At the DFT (PBEsol) level, Sr4AsP11 (space group P1) shows a bulk modulus of 41 GPa.